{"compound": "BaRhPdSb2", "space_group": "P4/nmm", "system": "(100) surface, 7.0 Å film", "method": "HISS", "computed energy band gap [eV]": 0.0}
{"compound": "MgPd5Zn2", "space_group": "I4/mmm", "system": "(100) surface, 4.1 Å film", "method": "DFT (PBEsol)", "surface energy γ [J m⁻²]": 1.6}
{"compound": "ordered Nb2W0.5Mo2.5(110) surface", "space_group": "P4/mmm", "system": "6.8 Å film", "method": "DFT (r2SCAN)", "work function [eV]": 4.6}
{"compound": "YCo2Zn10", "space_group": "C2/m", "system": "neutral vacant zinc site (Va_Zn) (14-fold site), 26-atom cell, from the pure elements", "method": "PET-OMat-S (machine-learned potential)", "defect formation energy [eV]": 1.1}
{"compound": "NaCuP6O16", "space_group": "C2/m", "method": "hybrid DFT (HSE06)", "formation energy from the elements [eV/atom]": -2.1}
{"compound": "CeRh2Sn2", "space_group": "P4/nmm", "method": "DFT (PBEsol)", "density of states within about 0.2 eV of the Fermi energy [states/eV per atom]": 1.707, "spin polarization around the Fermi energy [%]": 57.86, "highest spin magnetic moment among all atomic sites [Bohr magnetons]": 0.666}
{"compound": "BeTl2SiTe4", "space_group": "I-42m", "method": "MS0", "remark": "doubtful: it includes the strain energy of another functional's geometry", "formation energy from the elements [eV/atom]": -0.2}
{"compound": "PtAu3(110) surface", "space_group": "Pmmm", "system": "7.0 Å film", "method": "TM", "remark": "doubtful", "density of states within about 0.2 eV of the Fermi energy [states/eV per atom]": 0.409}
{"compound": "beta-Ga2Se3", "space_group": "Cc", "system": "Ir substituting for Ga (site 1 of 2), 1 in 12", "experimental value": "undoped Ga2Se3 (β, Cc): band gap 1.98 eV (300 K, indirect, optical absorption)", "method": "DFT (r2SCAN)", "remark": "doubtful", "computed largest spacing between adjacent energy levels near the Fermi level [eV]": 0.301}
{"compound": "Ag5SnSe6(010) surface", "space_group": "C2/m", "system": "11.6 Å film", "method": "r2SCAN+SOC", "density of states within about 0.2 eV of the Fermi energy [states/eV per atom]": 0.488}
{"compound": "Ge5Si4C", "space_group": "Imm2", "system": "aluminum atom occupying a silicon lattice site (Al_Si) (site 1 of 4), 1 in 20", "method": "DFT (r2SCAN)", "density of states within about 0.4 eV of the Fermi energy [states/eV per atom]": 0.091}
{"compound": "YCuSe2(11-20) surface", "space_group": "P3m1", "system": "6.1 Å film", "method": "hybrid DFT (HSE06)", "computed smallest direct gap [eV]": 2.262}
{"compound": "Mg5AuZn2", "space_group": "I4/mcm", "system": "mercury atom occupying a gold lattice site (Hg_Au), 12.5% Hg", "method": "DFT (r2SCAN)", "cell parameter a [Å]": 6.996, "lattice constant c [Å]": 12.49, "average of the 10 shortest interatomic distances from the doping site [Å]": 3.005, "change in average atomic volume [%]": 0.522}
{"compound": "Co2Al5", "space_group": "P63/mmc", "system": "Sn substituting for Co (12-fold site), 1 in 8", "method": "hybrid DFT (HSE06)", "density of states within about 0.4 eV of the Fermi energy [states/eV per atom]": 0.281}
{"compound": "Y8Te", "space_group": "P-62m", "system": "bismuth atom occupying an yttrium lattice site (Bi_Y) (12-fold site), 1 in 24", "method": "DFT (PBEsol)", "substitution energy [eV]": -0.7}
{"compound": "Ag3NO3Se", "space_group": "R3c", "system": "bromine atom occupying a selenium lattice site (Br_Se), 1 in 4", "method": "DFT (r2SCAN)", "cell parameter a [Å]": 8.623, "lattice constant c [Å]": 10.97, "average of the 4 shortest interatomic distances from the doping site [Å]": 1.899, "change in average atomic volume [%]": -1.441}
{"compound": "MgHg2Te3(100) surface", "space_group": "Imm2", "system": "9.2 Å film", "method": "hybrid DFT (HSE06)", "surface energy γ [J m⁻²]": 0.2}
{"compound": "Pt4Pd5In4", "space_group": "P-1", "system": "tin atom occupying an indium lattice site (Sn_In) (site 2 of 2), 1 in 8", "method": "r2SCAN+rVV10", "density of states within about 0.4 eV of the Fermi energy [states/eV per atom]": 0.413}
{"compound": "Sc2NiAg", "space_group": "P4/mmm", "system": "neutral vacant scandium site (Va_Sc), 32-atom cell, from the pure elements", "method": "r2SCAN+rVV10", "defect formation energy [eV]": 1.7}
{"compound": "LiYPo2", "space_group": "R-3m", "method": "HSE12", "computed energy band gap [eV]": 1.6}
{"compound": "LaYPt4Ni6", "space_group": "Immm", "method": "PET-OMat-S (machine-learned potential)", "modulus of rigidity (Hill average) [GPa]": 65.04, "polycrystalline Young's modulus (Hill) [GPa]": 170.7, "maximum zone-centre vibrational frequency of the computational cell [cm-1]": 259.6, "energy of mixing ΔE_mix (reference states: YPt2Ni3 and LaPt2Ni3, both in space group P6/mmm) [meV/atom]": 3.385, "ν_VRH": 0.312, "isotropic aggregate VP [km/s]": 4.496}
{"compound": "Cd4MgZnS6", "space_group": "P1", "method": "DFT (r2SCAN)", "formation energy from the elements [eV/atom]": -1.0}
{"compound": "PdF4", "system": "slab model of the (100) surface, about 12 Å thick, with Br for the outermost F", "method": "HISS", "computed smallest direct gap [eV]": 1.454}
{"compound": "Mg2SiO4(010) surface", "space_group": "Fddd", "system": "7.0 Å film", "method": "DFT (r2SCAN)", "electron affinity χ [eV]": 3.4}